Simulation summary

Within r2SCAN ΔSCF on r2SCAN+rVV10 geometries, a surface As atom (bonded to 3 Ga, and to C of the adsorbate; 0.5 Å below the adsorbate-free surface's top heavy atom) beside intact adsorbed hexafluorobutadiene on bare GaAs(110) (coverage 0.74 per nm²) (remark: its lab check passed, but had no case like this; its calibration, in a metal, may not carry over) is found to have an As 3d5/2 binding energy (referenced to the vacuum level of the adsorbate-free surface, calibrated to one measured line) of 46.44 eV.
Within HSE06 ΔSCF on r2SCAN+rVV10 geometries, a surface As atom (bonded to H and 3 In; 0.4 Å below the adsorbate-free surface's top heavy atom) beside the adsorbed product of the step H2 → H* + H* (H2 dissociates at a bond to H) on bare (110) face of InAs (θ = 0.64 nm⁻²) (remark: its lab check passed, but had no case like this; its calibration, in a metal, may not carry over; the product may have lower forms) is found to have an As 3d5/2 binding energy (referenced to the vacuum level of the adsorbate-free surface, calibrated to one measured line) of 46.04 eV.
An As atom (bonded to 3 H, and to Hf of the surface) of intact adsorbed AsH3 on fluorinated monoclinic HfO2(001), with 7.6 bridging F per nm² (coverage 0.95 per nm²) was studied in HSE06 ΔSCF on r2SCAN+rVV10 geometries (remark: its lab check passed, but had no case like this; one of several forms of this termination; the surface is metastable, as it has a lower form; its calibration, in a metal, may not carry over), where its As 3d5/2 binding energy (referenced to the vacuum level of the adsorbate-free surface, calibrated to one measured line) equals 48.99 eV.
Within PBEsol ΔSCF on r2SCAN+rVV10 geometries, an As atom (bonded to 3 N, and to Cu of the surface) of intact adsorbed As(NMe2)3 on adsorbate-free Cu(111) (θ = 1.14 nm⁻²) (remark: its lab check passed, but had no case like this; its calibration, in a metal, may not carry over) is found to have an As 3d5/2 BE (vs. EF, one-point calibration to experiment) of 43.03 eV.